When the (510) surface plane of Mn$_3$Pd$_7$ (C2/m) is calculated with PET-MAD, on structures that it relaxed and DFT didn't (remark: on (510), with the saddle 0.16 eV below the gas), the barrier to splitting gaseous CH4 by a learned potential, which relaxed the structures is 0.00 eV. When the (1-10) surface of Gd2Mo4O15 (P-1) is calculated with PET-MAD, on structures that it relaxed and DFT didn't (remark: on (1−10), C next to Gd, H to O), the barrier to splitting gaseous CH4 by a learned potential, which relaxed the structures is 0.84 eV, the barrier to splitting adsorbed CH4 by a learned potential, which relaxed the structures is 1.36 eV, the transition-state energy for splitting CH4 by a learned potential, which relaxed the structures is 0.84 eV and the energy of CH4's fragments side by side by a learned potential, which relaxed the structures is 0.76 eV. When the (210) surface plane of tetragonal perovskite BaTiO$_3$ is calculated with PET-MAD, on structures that it relaxed and DFT didn't (remark: on (210), C next to Ba and Ti, H to O and Ti), the barrier to splitting gaseous CH4 by a learned potential, which relaxed the structures is 1.08 eV, the barrier to splitting adsorbed CH4 by a learned potential, which relaxed the structures is 1.46 eV and the transition-state energy for splitting CH4 by a learned potential, which relaxed the structures is 1.08 eV. When the (10$\bar{1}$0) surface plane of Sc$_2$MoO$_6$ (P321) is calculated with PET-MAD, on structures that it relaxed and DFT didn't (remark: on (10−10), C next to Sc, H to O and Sc), the barrier to splitting gaseous CH4 by a learned potential, which relaxed the structures is 0.84 eV, the barrier to splitting adsorbed CH4 by a learned potential, which relaxed the structures is 1.13 eV and the transition-state energy for splitting CH4 by a learned potential, which relaxed the structures is 0.84 eV.